Calculated properties

compound & symmetry & theory & largest long-lived d-shell local moment in the paramagnetic state [μ_B] & largest equal-time local magnetic moment of any d shell [μ_B] & mass enhancement m*/m \\
\hline
monoclinic Y$_{3}$Ru$_{4}$Sb & No. 12 & PBEsol+DMFT & 0.060 & 1.443 & 1.116 \\